DFT results

| formula | system | method | remark | highest occupied state of the slab's upper half relative to the vacuum level [eV] | conduction band minimum of the slab's upper half relative to vacuum [eV] |
|---|---|---|---|---|---|
| amorphous HfO2 after Cl-for-OH substitution at 0.8 nm⁻², from an initial OH coverage of 6.7 nm⁻² | 1.20 nm² supercell | r2SCAN+rVV10 | one patch of a glass that a learned potential made | -6.30 | -1.84 |
| bixbyite-type In2O3(111) prehydroxylated with 3.4 OH/nm² in bridge sites, after uptake of 4.5 HF/nm² | 1.78 nm² supercell | r2SCAN+rVV10 | a rebuilt layer, which a real surface needn't reach | -7.02 | -5.06 |
| a rearranged form of bare β-Ga2O3(010), after replacing 2.9 O per nm² by S | 1.37 nm² cell | r2SCAN+rVV10 | - | -6.94 | -4.49 |
| bare MgO(100) | 1.41 nm² cell | r2SCAN+rVV10 | - | -5.46 | -1.36 |